Simulation summary

With LDA, we obtain for Sr2SnI6 (R-3m) an electron effective mass of 0.40 m_0.